crystal & space group & functional & result \\
\hline
Na₂BaMg(PO₄)₂ & P3̄m1, No. 164 & DFT-r2SCAN & energy above hull (E_hull) 5 meV/atom; E_coh per atom 5.33 eV per atom; density 3.87 g/cm³ \\
Y₂Pd₄InGe₃ & P4̄m2, No. 115 & DFT-r2SCAN & Y 4d PDOS per atom integrated over occupied states 1.9; occupied Y 4d band center relative to the Fermi level -2.37 eV; Pd 4d PDOS per atom integrated over occupied states 9.3; occupied Pd 4d band center relative to the Fermi level -3.65 eV; In 5s PDOS per atom integrated over occupied states 1.1; occupied In 5s band center relative to the Fermi level -6.18 eV \\
Au5Zn & Cmmm & DFT-r2SCAN & worst-axis resistivity scaling figure of merit ρ0 × λ 10.8 ×10⁻¹⁶ Ω m² \\
ordered Mg₀.₅Zn₀.₅Ru & P4mm, No. 99 & DFT-r2SCAN & 4d-projected local density of states at the Fermi level per eV per ruthenium atom 0.54; 3d-projected local density of states at the Fermi level per eV per zinc atom 0.003 \\
Sc₃AgAu₂ & P3̄m1, No. 164 & DFT-r2SCAN & E_form -0.7 eV per atom \\
Sr₂FeWO₆ & P1̄, No. 2 & r2SCAN+U shifted to the HSE06 gap & n(589 nm) at 35° from the b axis 2.42; n(589 nm) at 19° from the a axis 2.46; RI at 589 nm (47° from the c axis) 2.64 \\
YNi₂PaO₆ & P2₁/c, No. 14 & r2SCAN+U & n-type DOS effective mass 8.9 m0; conduction band effective density of states Nc at 300 K 6.7e+20 per cm³; energy separation to the next conduction band of the same spin 0.02 eV; hole eff. mass 4.8 m0; density of states effective mass of holes 6.0 m0; valence-band effective DOS at 300 K 3.7e+20 per cm³ \\
Ca₆Ag₅Sb & Immm, No. 71 & DFT-r2SCAN & CIELAB lightness L* 78; a* value 0.00; b* (CIELAB color) 2; CIELAB chroma 2 \\
BaPdNp2S4 & Cmcm & DFT-r2SCAN & net magnetic moment μ 0.0 Bohr magnetons per atom \\
YZnAsO & P4/nmm & r2SCAN + SOC & SOC-induced valence-band spin splitting 0.00 meV; linear spin-splitting coefficient for holes 0.00 eV Å; conduction-band spin splitting 0.00 meV; conduction-band spin-splitting coefficient α 0.00 eV Å \\
Ba₃Zn₂Bi₂Sb₂ & C2/m, No. 12 & r2SCAN+rVV10 & Zn–Sb nearest-neighbor distance 2.78 Å; Zn–Bi nearest-neighbor distance 2.86 Å; Ba–Bi nearest-neighbor distance 3.42 Å \\
PbMg2Cl6 & P-31m & r2SCAN+rVV10 & Pugh's ductility index (B/G) 2.51; longitudinal speed of sound 4.24 km s⁻¹; transverse elastic wave velocity vt 2.16 km s⁻¹; average acoustic velocity 2.42 km s⁻¹; Debye temperature TD 247 K; minimum lattice contribution to the thermal conductivity 0.56 W/m-K \\
PuRh₂Si₂ & I4/mmm, No. 139 & DFT-r2SCAN & ε2^inter(3 eV) 12; ε2^inter(5 eV) 7.7 \\
Ca5(PO4)3Cl & P63/m & DFT-r2SCAN & zz component of the P electric-field-gradient tensor in its principal axis system -0.85 ×10²¹ V/m²; η of the EFG at P 0.89; zz component of the Cl electric-field-gradient tensor in its principal axis system 1.35 ×10²¹ V/m²; η of the EFG at Cl 0.00; size of the Cl NMR quadrupolar coupling CQ 2.67 MHz; max. NQR freq. (Cl) 1.33 MHz \\
Zr₄InC₂Te & P6̄m2, No. 187 & DFT-r2SCAN & worst-axis resistivity scaling figure of merit ρ0 × λ 84.1 ×10⁻¹⁶ Ω m² \\
La3YCu2 & Pmc21 & DFT-r2SCAN & elastic stiffness C11 64.9 GPa; elastic stiffness C12 29.7 GPa; elastic stiffness C13 29.5 GPa; elastic stiffness C22 63.5 GPa; elastic stiffness C23 39.4 GPa; elastic stiffness C33 62.6 GPa \\
HfFe₆Ga₆ & Immm, No. 71 & DFT-r2SCAN & elastic stiffness C11 254 GPa; elastic stiffness C12 56.9 GPa; elastic stiffness C13 102 GPa; elastic stiffness C22 288 GPa; elastic stiffness C23 58.2 GPa; elastic stiffness C33 274 GPa \\
Sc₃VFe₈ & R3m, No. 160 & DFT-r2SCAN & net magnetic moment μ 1.1 Bohr magnetons per atom \\
Ru₂Ir & C2/m, No. 12 & DFT-r2SCAN & average Bader volume per Ru atom 13.1 Å3; average Bader volume per Ir atom 15.0 Å3 \\
CaTi2O5 & C2 & DFT-r2SCAN & avg. Bader charge (Ca) 1.66 e; avg. Bader charge (Ti) 2.31 e; avg. Bader charge (O) -1.26 e \\
Hf₃Pd₄Sb₄ & I4̄2m, No. 121 & DFT-r2SCAN & n-type DOS effective mass 0.41 m0; conduction band effective density of states Nc at 300 K 6.5e+18 per cm³; energy separation to the next conduction band 0.10 eV; hole eff. mass 0.51 m0; density of states effective mass of holes 1.1 m0; valence-band effective DOS at 300 K 3e+19 per cm³ \\
Hf₆FeTe₂ & P6̄2m, No. 189 & DFT-r2SCAN & E_form -0.4 eV per atom \\
RbNaZnBr4 & P21/m & r2SCAN+rVV10 & energy above hull (E_hull) 14 meV/atom; E_coh per atom 2.90 eV per atom; density 3.78 g/cm³ \\
BaRuIn2Ga & P4/mmm & DFT-r2SCAN & Re(ε) at 633 nm 14; imaginary part of the dielectric constant at a wavelength of 633 nm 19 \\